Compound  System  Method  Remark  ¹¹⁵In NQCC (C_Q) [MHz]  η$_{Q}$
low-density amorphous structure of InGaZnO$_{4}$ at 4.75 grams per cubic centimetre  In atom (neighbours O at 2.13, 2.14, 2.17 and 2.33 Å; H at 1.74 Å; nearest metal Zn at 2.87 Å; 1.74 Å from the defect) at interstitial H (charge -1; as H on metal; nearest metals In at 1.7 Å, In at 3.0 Å, Ga at 3.2 Å, In at 3.3 Å and Zn at 3.6 Å)  LAK on r2SCAN geometries  such values missed their lab check, which had only other elements; a learned potential made the glass; usually not the lowest form at this charge  -344  0.45